formula  space group  system  theory  remark  nuclear quadrupole coupling constant of ⁴⁵Sc [MHz]
wurtzite AlN  P63mc  Li on Al's site next to Sc on Al's site, charge -1, spin 1/2, about Cs symmetry, nucleus: Sc with 5 N at 2.03 to 2.78 Å, part of the defect, 2.05 Å from the atom with the most spin  DD-PBE0 on HSE06 geometries  not checked against measurements  -20.5
4H-SiC  -  nearest-neighbor Cᵢ–Sc_Si pair, 4H polytype, charge -2, spin 1/2, on the quasi-cubic site of Si, about Cs symmetry, nucleus: Sc with 5 C at 2.09 to 2.17 Å, part of the defect, 2.09 Å from the atom with the most spin  r2SCAN on HSE06 geometries  not checked against measurements; the sign means little, as η is near 1  21.4